Calculations on cubic WSc3O in Pm-3m with DFT-LDA yield a formation enthalpy of -1.2 eV per atom.
With DFT (PBEsol), we obtain for orthorhombic Au4Sc2HgAgSi4 in Imm2 a formation enthalpy of -0.4 eV per atom.
With AM05, we obtain for monoclinic ordered Cu2ZrSe2.5S0.5 in Cm (remark: doubtful: it includes the strain energy of another functional's geometry) a formation enthalpy of -0.7 eV per atom.
With DFT (PBEsol), we obtain for Cd4MgSe2Te3 in R3m a formation enthalpy of -0.5 eV per atom.
With DFT (PBEsol), we obtain for orthorhombic Sb3AlP3As in Amm2 a formation enthalpy of 0.0 eV per atom.
With DFT (PBEsol), we obtain for orthorhombic InTl3La6 in Pmm2 a formation enthalpy of -0.4 eV per atom.
Calculations on monoclinic ZnNa2GeS3Te in Cm with DFT (PBEsol) yield a formation enthalpy of -0.7 eV per atom.
With PET-OMat-S (machine-learned potential), we obtain for monoclinic Ru2W2CN in Pm a formation enthalpy of 0.1 eV per atom.
With DFT (PBEsol), we obtain for monoclinic CoFe2Au6Zr3 in C2/m a formation enthalpy of -0.2 eV per atom.
Calculations on orthorhombic ordered Mg0.2Hg0.4Zn0.4Te in Imm2 with DFT (PBEsol) yield a formation enthalpy of -0.4 eV per atom.
Calculations on trigonal Sn2WS2Se4 in P3m1 with MS-B86bl (remark: doubtful: it includes the strain energy of another functional's geometry) yield a formation enthalpy of -0.2 eV per atom.
With r2SCAN+D3(BJ)-ATM+SOC, we obtain for trigonal Sc3GeS2 in P-3m1 a formation enthalpy of -1.8 eV per atom.
With HSE06 hybrid DFT, we obtain for rhombohedral ordered Sn0.6Si0.4 in R3m a formation enthalpy of 0.1 eV per atom.
Calculations on CaIn2SnO6 in R3 with MS-PBEl (remark: doubtful: it includes the strain energy of another functional's geometry) yield a formation enthalpy of -1.8 eV per atom.
With HSE06 hybrid DFT, we obtain for rhombohedral GaZn3Ni3 in R-3m a formation enthalpy of -0.3 eV per atom.
With DFT-LDA, we obtain for tetragonal HgLi2Te2 in I4/mmm a formation enthalpy of -0.5 eV per atom.
Calculations on orthorhombic InCuMg2 in Cmmm with vdW-DF3-opt1 yield a formation enthalpy of 0.0 eV per atom.
Calculations on monoclinic ordered Al0.5Ga0.5O in Cc with DFT (PBEsol) yield a formation enthalpy of -2.0 eV per atom.
Calculations on cubic KPN2 in Fd-3m with RPA@r2SCAN yield a formation enthalpy of -0.5 eV per atom.
With PET-OMat-S (machine-learned potential), we obtain for orthorhombic AlYB in Cmcm a formation enthalpy of -0.3 eV per atom.
Calculations on monoclinic Bi3AlIn2 in Cm with r2SCAN meta-GGA yield a formation enthalpy of 0.1 eV per atom.
Calculations on rhombohedral Cu4Mg3S5Se2 in R3m with DFT (PBEsol) yield a formation enthalpy of -0.6 eV per atom.
Calculations on rhombohedral AgH3N3C3O3Cl in R3m with MACE-MPA-0 (machine-learned potential) yield a formation enthalpy of -0.7 eV per atom.
Calculations on trigonal Li6NBr3 in P-3m1 with r2SCAN meta-GGA yield a formation enthalpy of -1.3 eV per atom.